Calculated properties

| crystal | symmetry | system | theory | remark | result |
|---|---|---|---|---|---|
| HfO2 | Pca21 | Si on Hf's site next to Sr on Hf's site, charge -2, C1 symmetry, local vibrational mode: the highest of 3 | RPBE at r²SCAN's lattice | its lab check passed, but had no case like this | mode frequency (harmonic) 851 cm-1 |
| gallium phosphide (GaP) | - | gold incorporated on the gallium sublattice, charge +1, spin 3/2, about Td symmetry, nucleus: P with 3 Ga at 2.36 to 2.37 Å and 1 Au at 2.42 Å, 2.42 Å from the atom with the most spin, mean of 4 alike | DFT-HSE06 | the ground state is unsure; the isotropic part lacks core polarization | ³¹P isotropic hyperfine interaction a_iso 44.6 MHz; ³¹P dipolar HFC A_dip (A∥ = A_iso + 2A_dip) 33.6 MHz |
| amorphous Ga-Zn oxide (Ga:Zn = 1:2) | - | O atom (bonded to 4 Zn; 3.17 Å from the defect) at an O vacancy (charge +2; the missing O was bonded to 2 Ga and 1 Zn; nearest metals Zn at 2.8 Å, Ga at 2.9 Å, Ga at 3.0 Å, Zn at 3.0 Å and Ga at 3.3 Å) | HSE06 on r²SCAN geometries | such values missed their lab check; a learned potential made the glass; includes a lasting rearrangement of the glass | ¹⁷O C_Q 2.24 MHz |
| α-cristobalite SiO2(101) with 4.9 single silanols per nm² | - | band of the Si-O stretch of OH bonded to Hf and Si (one mode per cell) at the reacting site before the step O-HfCl3* + H2 → O-HfHCl2* + HCl (earlier: HfCl4 binds at O-H and loses Cl as HCl), 1.6 nm² cell | DFT-PBEsol | not checked against measurements; less sure, as it couples to atoms that were held | infrared intensity per cell for polarization perpendicular to the surface 31 km/mol |